DFT results

| Compound | Space group | Functional | Remark | Mean atomic volume [Å³/atom] |
|---|---|---|---|---|
| SiBiTe3 | P-31m | HSE06+D3 | - | 33.9 |
| Y2NiF8 | C2/m | r2SCAN+rVV10 | - | 12.8 |
| CdHgGeTe₄ | C2 | DFT-HSE06 | - | 35.5 |
| Ti₂W₂Ru₆CoNi₅ | I4̄2m | DFT-PBEsol | - | 12.6 |
| PtPd4Au4 | I4/mmm | DFT-PBEsol | - | 15.6 |
| OsRuFe2P4 | Pm | DFT-HSE06 | doubtful | 12.2 |
| Ti₄Fe₂Ir₄Pd₂Zn₃Ga | Fmm2 | DFT-r2SCAN | - | 13.7 |
| BaAg₂GaGe | P4/nmm | DFT-r2SCAN | - | 23.2 |